DFT results

With WC, we obtain for BaAg5Ga2 (space group Immm) a computed band gap of 0.00 eV.

Calculations on a (111)-cut slab of Hf3Si (~7 Å thick) with HSE06 yield a computed band gap of 0.00 eV.

With r2SCAN+rVV10, we obtain for delta-Pd2Al3(10-10) (t_film = 18.2 Å) a computed band gap of 0.00 eV.

With HSE06, we obtain for Mg2CdZnO4(100) (space group I-42m) (t_film = 4.7 Å) a computed band gap of 0.96 eV.

With LDA, we obtain for LiMgBN2(100) (space group I-4m2) (t_film = 15.1 Å) a computed band gap of 2.47 eV.

With r2SCAN, we obtain for CdZn2S2Se (space group P6_3mc) a computed band gap of 1.88 eV.

With HSE06, we obtain for a (110)-cut slab of Zr4FeAg (~9 Å thick, outermost Zr replaced by Hf) a computed band gap of 0.00 eV.

With r2SCANh, we obtain for Ba2Mg4SbAsBi2 (space group Cm) a computed band gap of 1.42 eV.